Computed values

We ran r2SCAN on Y2PdAu (P4/mmm, no. 123) and found that its states at Fermi level with spin-orbit coupling is 0.63 per eV per atom.